DFT results

Formula & Space group & Case & Theory & Remark & Surface energy [J/m²] \\
\hline
Al$_2$CuNiRu & I4mm & (100) face, thickness t = 5.9 Å & LDA (VWN) & doubtful: it includes the strain energy of another functional's geometry & 2.68 \\
AuLaAs & P6$_3$/mmc & (11$\bar{2}$0) face, thickness t = 4.4 Å & vdW-DF & doubtful: it includes the strain energy of another functional's geometry & 0.73 \\